r2SCAN meta-GGA predicts that Pt2RhGa [Fmmm] has an absorption cross section per unit volume of a small sphere in water from 400 to 700 nm of 12 μm²/μm³ and an absorption cross section per unit volume of a small sphere in water from 700 to 1350 nm of 4.0 μm²/μm³. r2SCAN meta-GGA predicts that Hf2V3Ru [P63/mmc] has an absorption cross section per unit volume of a small sphere in water from 400 to 700 nm of 12 μm²/μm³ and an absorption cross section per unit volume of a small sphere in water from 700 to 1350 nm of 2.9 μm²/μm³. r2SCAN meta-GGA gives SrYMgIn [F-43m] an absorption cross section per unit volume of a small sphere in water from 400 to 700 nm of 20 μm²/μm³ and an absorption cross section per unit volume of a small sphere in water from 700 to 1350 nm of 6.2 μm²/μm³. r2SCAN meta-GGA predicts that Hf3Ni2Au3 [P-62m] has an absorption cross section per unit volume of a small sphere in water from 400 to 700 nm of 16 μm²/μm³ and an absorption cross section per unit volume of a small sphere in water from 700 to 1350 nm of 4.4 μm²/μm³. r2SCAN meta-GGA predicts that Y2Zn3 [Immm] has an absorption cross section per unit volume of a small sphere in water from 400 to 700 nm of 27 μm²/μm³ and an absorption cross section per unit volume of a small sphere in water from 700 to 1350 nm of 5.3 μm²/μm³. r2SCAN meta-GGA gives Hf4C3S [P63/mmc] an absorption cross section per unit volume of a small sphere in water from 400 to 700 nm of 18 μm²/μm³ and an absorption cross section per unit volume of a small sphere in water from 700 to 1350 nm of 5.6 μm²/μm³. r2SCAN meta-GGA predicts that TaMoRhPt [Pmmm] has an absorption cross section per unit volume of a small sphere in water from 400 to 700 nm of 9.2 μm²/μm³ and an absorption cross section per unit volume of a small sphere in water from 700 to 1350 nm of 4.2 μm²/μm³. r2SCAN meta-GGA predicts that YTa2B6 [P6/mmm] has an absorption cross section per unit volume of a small sphere in water from 400 to 700 nm of 17 μm²/μm³ and an absorption cross section per unit volume of a small sphere in water from 700 to 1350 nm of 6.4 μm²/μm³.